Calculated properties

Q: What does r²SCAN+rVV10 give for methanethiol adsorbed on methylated a-SiO$_{2}$ representing SiOCH, with surface densities of 2.8 nm⁻² for Si-CH$_{3}$ and 1.4 nm⁻² for OH (simulation cell cross-section 1.45 nm²) (remark: one patch of a glass that a learned potential made; the slab may have a lower form)?
A: The shortest distance from the molecule's S to the surface's H is 2.30 Å and the net Bader charge of the adsorbed molecule is 0.05 e.